DFT results

Compound  System  Theory  Remark  Result
Zr(NEtMe)4 adsorbed on bare Ru(0001)  undissociated, 0.63 molecules/nm²  r2SCAN+rVV10  -  shortest Zr-Ru bond length between adsorbate and surface 2.83 Å; shortest N-Ru bond length between adsorbate and surface 2.21 Å; shortest H-Ru bond length between adsorbate and surface 2.06 Å; largest change in d(Zr–N) from the free to the adsorbed molecule 0.133 Å; largest change in d(C–H) from the free to the adsorbed molecule 0.030 Å; largest change in d(C–N) from the free to the adsorbed molecule 0.024 Å
amorphous multicomponent oxide with In, Ga and Zn cations in a mole ratio of 5:1:3  O atom (bonded to 1 In, 1 Ga and 2 Zn; 3.75 Å from the defect) at interstitial H (charge -1; as a hydroxyl; nearest metals Ga at 2.4 Å, Ga at 2.6 Å, Zn at 2.6 Å, In at 2.7 Å and In at 2.8 Å)  r2SCAN meta-GGA  not checked against measurements; a learned potential made the glass; it may ionize in a larger cell; metals trap two of the electrons, and in HSE06 such forms are almost never as stable as charge +1; includes a lasting rearrangement of the glass; without the cell's charged background, about 0.2 eV higher per unit of positive charge; with the core hole its sign may differ  initial-state O 1s binding energy relative to the average for oxygen in the defect-free film -0.26 eV; initial-state ΔBE(O 1s) vs. the same atom without the defect -0.04 eV